| Formula | System | Theory | Remark | Result |
|---|---|---|---|---|
| gaseous XeF2⁻ | doublet, anion of: xenon difluoride | ωB97X-D3(BJ) | - | zero-point energy 0.042 eV |
| gaseous Y(OMe)3⁺ | doublet, cation of: trimethoxoyttrium | ωB97X-D3(BJ) | - | zero-point energy 3.299 eV |
| gaseous GeF(NH2)⁻ | doublet, anion of: amidofluorogermanium | ωB97X-D3(BJ) | - | zero-point energy 0.706 eV; lowest harmonic wavenumber 136 cm-1; highest harmonic wavenumber 3572 cm-1 |
| gaseous WMe⁺ | quintet, cation of: methyltungsten | ωB97X-D3(BJ) | - | zero-point energy 0.893 eV; lowest harmonic wavenumber 162 cm-1; highest harmonic wavenumber 3180 cm-1 |
| gaseous CF3CF2CH3⁺ | doublet, cation of: 1,1,1,2,2-pentafluoropropane | ωB97X-D3(BJ) | - | zero-point energy 1.736 eV |
| gaseous In(O2CH)⁻ | doublet, anion of: (formato)indium | ωB97X-D3(BJ) | - | zero-point energy 0.602 eV; lowest harmonic wavenumber 80 cm-1; highest harmonic wavenumber 2885 cm-1 |
| gaseous Al(NEtMe)2⁻ | singlet, anion of: bis(ethylmethylamido)aluminium | ωB97X-D3(BJ) | - | zero-point energy 5.984 eV |
| gaseous Rh(OAc)⁻ | quartet, anion of: (acetato)rhodium | ωB97X-D3(BJ) | a ground state's spin is unsure | zero-point energy 1.376 eV; lowest harmonic wavenumber 40 cm-1; highest harmonic wavenumber 3157 cm-1 |